DFT results

MgAlSi [Pnma], (001) top surface, current along [010], single crystal with fully diffuse surfaces
functional: r2SCAN + a Boltzmann size-effect model
remark: not checked against measurements; its bulk resistivity comes from a calculation that missed its lab check
resistivity of a 5 nm wide square wire at 295 K: 24.2 uOhm cm
resistivity of a 10 nm wide square wire at 295 K: 16.4 uOhm cm
resistivity of a 20 nm wide square wire at 295 K: 12.3 uOhm cm

L12 Al<sub>3</sub>Sc, Co replacing Al
functional: PBEsol
remark: not checked against measurements
lowest eigenvalue of the elastic dipole tensor (positive for lattice expansion): -5.1 eV
intermediate principal elastic dipole component (sign convention: positive = expansive): -3.2 eV
maximum eigenvalue of the elastic dipole tensor P<sub>ij</sub> (positive = expansive): -3.2 eV

(100)-oriented Si<sub>0.5</sub>Ge<sub>0.5</sub> in the 2×1 dimer reconstruction with one chemisorbed H at every dimer atom, C atom (in C4H12HfO4; bonded to 3 H and O; C-O 1.46 Å) of reacted Hf(OMe)4 (inserted into a surface Ge-Si bond), adsorbed at an areal density of 0.82/nm²
functional: r2SCAN on r2SCAN+rVV10 geometries
remark: one random arrangement of the alloy; other products may be lower; less sure, as electrons probably drifted into a level that the hole pulls down
Bader charge on C in the core-hole state, including the charge of the hole: -0.66 e
number of electrons gained by the adsorbate on core-hole formation from Bader analysis, which overestimates the charge transfer: 0.20

cubic BeTe [F-43m], shear displacement of 1/2[1-10] across the (111) slip plane, shuffle-set slip
functional: PBEsol on r2SCAN geometries
remark: not checked against measurements
unstable stacking energy, atoms relaxed laterally as well as along the fault normal: 1004 mJ/m²

gaseous AsHPh, name: hydrido(phenyl)arsenic
functional: PBE0-D3(BJ)//ωB97X-D3(BJ)
remark: not checked against measurements
IE_v: 7.68 eV
adiabatic IP: 7.61 eV
vertical electron affinity: 1.32 eV
adiabatic electron affinity (EA_a): 1.38 eV
vertical detachment energy of the anion: 1.37 eV

amorphous Al2O3 with 7.2 OH per nm², reaction Si2H6 → SiH2(SiH3)* + H*, 1.11 nm² cell
functional: optB88-vdW//r2SCAN+rVV10
remark: r2SCAN+rVV10 missed its lab check on barriers; a lower path may exist; includes a surface proton's move; one patch of a glass that a learned potential made; the saddle may be that of another motion; the slab has a lower form
E<sub>a</sub> from the adsorbed state: 1.52 eV

diamond cubic Si [Fd-3m], Al on Si's site next to B on Si's site, charge -1, C3v symmetry, local vibrational mode: the only one, 2-fold degenerate
functional: PBEsol at r2SCAN's lattice
harmonic mode frequency ω (64-site supercell, Brillouin zone sampled at one point): 641 cm⁻¹

Mo [Im-3m], (501) surface, unreconstructed, vicinal to (100)
functional: PBEsol
remark: not checked against measurements
electron work function: 3.93 eV
lab value: Mo (Im-3m): work function = 4.55 eV (zero-temperature intercept of linear fit in T)